At the revPBE level, NbP (space group P-6m2) (remark: doubtful: it includes the strain energy of another functional's geometry) shows an energy relative to the I41md phase of 7.46 meV per atom.